| formula | space group | theory | volume [Å³/atom] |
|---|---|---|---|
| LaLu₅IrSe₂ | Amm2, no. 38 | r²SCAN | 24.1 |